{"formula": "AgInGeSe4", "sg": "I-4", "case": "+1.5% uniaxial strain along [001]", "xc": "HSE06", "theoretical band-gap energy [eV]": 1.89, "lab value": "unstrained AgInGeSe4 (tetragonal): band gap = 1.58 eV"}
{"formula": "CdAlBiSe", "sg": "R3m, No. 160", "xc": "PET-OMAD-S (machine-learned potential)", "cell volume per atom [Å3/atom]": 29.9}
{"formula": "VRuCoSi3", "sg": "R3m", "case": "-2% biaxial strain in the (0001) plane", "xc": "AM05", "N(E) within ~0.2 eV of EF [states/eV per atom]": 0.568}
{"formula": "HfPt2Ga", "sg": "P63/mmc, No. 194", "xc": "PET-MAD-S 1.6 (machine-learned potential)", "compression modulus [GPa]": 174}
{"formula": "ScAgSeTe", "sg": "R-3m, No. 166", "case": "under 1.5 GPa pressure", "xc": "r2SCAN", "static k value": 23.7}
{"formula": "SrAuZn", "sg": "Imma, No. 74", "xc": "revTPSS", "N(E) within ~0.2 eV of EF [states/eV per atom]": 0.603}
{"formula": "ZnSnBi2", "sg": "I-42d", "case": "+1.5% uniaxial strain along [001], other dimensions held", "xc": "HISS", "N(E) within ~0.2 eV of EF [states/eV per atom]": 0.013, "strain energy [meV/atom]": 1.491, "uniaxial normal stress (compression negative) [GPa]": 0.939}
{"formula": "CdHgS2", "sg": "P3m1, No. 156", "case": "superlattice, 3/3 stacking", "xc": "r2SCAN", "theoretical band-gap energy [eV]": 0.45}